- RbZnCoH₆ in P312: LDA lowest ω_opt(Γ) (< 0 if imaginary) 65.06 cm⁻¹
- Zr₂TiS₃Se₃ in R3: rev-vdW-DF2 mean atomic volume 22.7 Å³/atom